rev-vdW-DF2 run on CCHCHCHC on Mo(110) with 10.7 preadsorbed O atoms per nm², supercell area of 1.12 nm² (remark: the layer rearranges into a higher form than its reference, and a lower one may exist; the layer has a lower arrangement that the search missed) finished: shortest bond from adsorbate C to surface Mo = 2.11 Å, longest C-C bond length within the adsorbate = 1.43 Å, longest C-H bond length within the adsorbate = 1.10 Å
PBE0-D3(BJ)//ωB97X-D3(BJ) run on gas-phase ion-pair formation e⁻ + HfPh(OMe)3 → Hf(OMe)3⁺ + Ph⁻ + e⁻ (remark: not checked against measurements) finished: thermochemical threshold energy at 0 K = 8.77 eV
optB88-vdW//rev-vdW-DF2 run on CCHCCHC* on Co(0001) (remark: the same calculation in rev-vdW-DF2 missed its lab check) finished: formation energy (against CH4(g) and H2(g)) = 6.30 eV
PBE0-D3(BJ)//ωB97X-D3(BJ) run on gas-phase dissociative ionization e⁻ + TiCp2Me2 → TiCp2Me⁺ + CH3 + 2 e⁻ (remark: not checked against measurements) finished: thermochemical threshold energy at 0 K = 7.89 eV
detailed balance with unit sticking on rev-vdW-DF2 run on adsorbed SiH3Cl on Si-terminated NiSi2(111) (remark: this method missed its lab check on binding energies) finished: log10 of the desorption rate constant in s⁻¹ (200 °C) = 12.4, log10 of the desorption rate constant in s⁻¹ (300 °C) = 12.7, log10 of the desorption rate constant in s⁻¹ (400 °C) = 12.9
r2SCAN ΔSCF on r2SCAN+rVV10 geometries run on clean MgO(100) slab, N atom (bonded to 3 H, and to Mg of the surface) of intact adsorbed NH3, at a coverage of 0.71/nm² (remark: not checked against measurements) finished: core-level N 1s binding-energy shift (relative to N bonded to 3 H in gaseous NH3) = -0.21 eV, initial-state part of the N 1s shift (relative to N bonded to 3 H in gaseous NH3) = 1.08 eV, final-state (screening) part of the N 1s shift (relative to N bonded to 3 H in gaseous NH3) = -1.29 eV
ωB97M-V//ωB97X-D3(BJ) run on gaseous EtCp, name: ethylcyclopentadienyl radical (remark: a ground state's spin is unsure) finished: adiabatic ionization energy = 7.92 eV
B2GP-PLYP-D3(BJ)//ωB97X-D3(BJ) run on the gas-phase dissociation AsO(OH)2 → AsO(OH) + OH (remark: not checked against measurements) finished: bond dissociation energy at 0 K = 1.38 eV